[harmonic transition-state theory on r2SCAN+rVV10//rev-vdW-DF2] the reaction CHCO* → CH* + CO* on Pt(111) (remark: the same calculation in rev-vdW-DF2 missed its lab check on barriers): base-10 logarithm of the forward reaction rate constant in s⁻¹ at 200 °C = 6.7, base-10 logarithm of the forward reaction rate constant in s⁻¹ at 300 °C = 7.9, base-10 logarithm of the forward reaction rate constant in s⁻¹ at 400 °C = 8.8, lg(k_rev/s⁻¹) at 300 °C, site-normalised, unit coverages = -2.8
[harmonic transition-state theory on r2SCAN+rVV10//rev-vdW-DF2] reaction SiCl* + H* → HCl* + Si* on Si-terminated tetragonal MoSi2(112) (remark: the same calculation in rev-vdW-DF2 missed its lab check on barriers; the surface itself rearranges): log10 of the forward rate constant in site⁻¹ s⁻¹ at 200 °C and unit coverages = -4.9, log10 of the forward rate constant in site⁻¹ s⁻¹ at 300 °C and unit coverages = -1.7, log10 of the forward rate constant in site⁻¹ s⁻¹ at 400 °C and unit coverages = 0.5, lg(k_rev/s⁻¹) at 300 °C, site-normalised, unit coverages = 8.9
[harmonic transition-state theory on r2SCAN+rVV10//rev-vdW-DF2] C2H5(ads) → CH3(ads) + CH2(ads) on Al-terminated theta-CuAl2(001) (remark: the same calculation in rev-vdW-DF2 missed its lab check on barriers): base-10 logarithm of the forward reaction rate constant in s⁻¹ at 200 °C = -3.5, base-10 logarithm of the forward reaction rate constant in s⁻¹ at 300 °C = -0.6, base-10 logarithm of the forward reaction rate constant in s⁻¹ at 400 °C = 1.4, lg(k_rev/s⁻¹) at 300 °C, site-normalised, unit coverages = -7.0
[harmonic transition-state theory on rev-vdW-DF2] the reaction CHNH* → CH* + NH* on Mo(321) (remark: this method missed its lab check on barriers): base-10 logarithm of the forward reaction rate constant in s⁻¹ at 200 °C = 7.9, base-10 logarithm of the forward reaction rate constant in s⁻¹ at 300 °C = 8.9, base-10 logarithm of the forward reaction rate constant in s⁻¹ at 400 °C = 9.5, lg(k_rev/s⁻¹) at 300 °C, site-normalised, unit coverages = -0.8